Calculated properties

* LaNi2In [R-3m], (11-20) surface, 4.4 Å film: DFT (r2SCAN) (remark: doubtful: the average over energy may be far from the value at the Fermi level itself, and can even change the other way) density of states within about 0.2 eV of the Fermi energy 0.843 states/eV per atom
* SbAs2Se6 [C2/c], (010) surface, 10.4 Å film: hybrid DFT (HSE06) density of states within about 0.2 eV of the Fermi energy 0.282 states/eV per atom
* monoclinic Mg2La8In [C2/m], (110) surface plane, 10.4 Å thick layer: DFT (LDA) density of states within about 0.2 eV of the Fermi energy 1.394 states/eV per atom
* monoclinic NiAl2 [C2/m]: DFT (LDA) density of states within about 0.2 eV of the Fermi energy 0.422 states/eV per atom
* Ni4Zn, (110)-oriented film, approx. thickness: 12 Å, orientation: {210} (parent cubic basis): DFT-PBEsol density of states within about 0.2 eV of the Fermi energy 1.428 states/eV per atom, electron spin polarization in an energy window around EF -61.98 %, maximum site-projected spin moment 0.556 Bohr magnetons
* tetragonal MoFe4 [I4/m], (100) surface plane, 9.6 Å thick layer: DFT (r2SCAN) (remark: doubtful) density of states within about 0.2 eV of the Fermi energy 0.663 states/eV per atom, electron spin polarization in an energy window around EF -12.70 %, maximum site-projected spin moment 3.071 Bohr magnetons
* monoclinic K2IrO4 [C2/m]: DFT-PBEsol density of states within about 0.2 eV of the Fermi energy 0.560 states/eV per atom, electron spin polarization in an energy window around EF 91.40 %, G_VRH 32.76 GPa, Young's modulus E in the Hill approximation 83.52 GPa, maximum site-projected spin moment 0.365 Bohr magnetons, ν_VRH 0.275
* Sr5AgZn4 [P4/mmm]: hybrid DFT (HSE06) density of states within about 0.2 eV of the Fermi energy 0.597 states/eV per atom
* CaZnPb, (10-10)-oriented film, thickness t ≈ 12 Å: hybrid DFT (HSE06) density of states within about 0.2 eV of the Fermi energy 0.338 states/eV per atom
* monoclinic TaMoS2Se2 [P2/m], 2D slab, 1 layer thick: r²SCAN+D3(BJ) density of states within about 0.2 eV of the Fermi energy 0.456 states/eV per atom
* cubic La6NiSn2 [Fm-3m]: DFT-PBEsol density of states within about 0.2 eV of the Fermi energy 0.904 states/eV per atom, G_VRH 25.75 GPa, Young's modulus E in the Hill approximation 64.53 GPa, elastic constant C11 71.76 GPa, elastic constant C12 29.43 GPa, elastic constant C44 29.36 GPa
* trigonal Sc2HfIr2 [P-3m1], (11-20) surface plane, 4.5 Å thick layer: optB88-vdW density of states within about 0.2 eV of the Fermi energy 1.014 states/eV per atom
* MnRh2Sb [I4/mmm], (100) surface, 8.2 Å film: BLYP density of states within about 0.2 eV of the Fermi energy 0.634 states/eV per atom, electron spin polarization in an energy window around EF 24.62 %, maximum site-projected spin moment 4.183 Bohr magnetons
* tetragonal Rh8Cu [I4/mmm], (100) surface plane, 8.0 Å thick layer: DFT-PBEsol density of states within about 0.2 eV of the Fermi energy 1.718 states/eV per atom
* trigonal InSnBi [P3m1], (11-20) surface plane, 6.8 Å thick layer: DFT (r2SCAN) (remark: doubtful) density of states within about 0.2 eV of the Fermi energy 0.297 states/eV per atom
* monoclinic Pd2Au3Sn2 [C2/m], (100) surface plane, 13.8 Å thick layer: DFT (LDA) density of states within about 0.2 eV of the Fermi energy 0.276 states/eV per atom